Simulation summary

| Formula | Space group | Theory | Electric field gradient (EFG) V_zz at aluminum nuclei [×10²¹ V/m²] | EFG asymmetry parameter η at the Al site | Size of the Al NMR quadrupolar coupling C_Q [MHz] | Al NQR frequency ν_NQR (highest line) [MHz] | Electric field gradient (EFG) V_zz at sulfur nuclei [×10²¹ V/m²] | EFG asymmetry parameter η at the S site |
|---|---|---|---|---|---|---|---|---|
| SrAg2AlS4 | I222 | r²SCAN | 0.41 | 0.63 | 1.45 | 0.407 | -8.26 | 0.94 |